Calculated properties

Crystal, Space group, Functional, Remark, Formation enthalpy [eV atom⁻¹]
La2RhZnC, P4/mmm, DFT (PBEsol), -, -0.32
TiMoSi2, Pmm2, PET-OMAD-S (machine-learned potential), -, -0.47
Mg2Cd4SeSTe4, Cm, MACE-MPA-0 (machine-learned potential), -, -0.69
Ti4Se7S, "Cm, monoclinic", DFT-LDA, doubtful: it includes the strain energy of another functional's geometry, -1.16
NaAg3Cl3Br, "P4/mmm, tetragonal", AM05, -, -0.66
Li2Ga2Se3S, "C2, monoclinic", r2SCAN meta-GGA, -, -1.09
HfSeH2, "R3m, rhombohedral", DFT (PBEsol), -, -0.86
ZnAgIn2Al6, Amm2, DFT (PBEsol), -, 0.08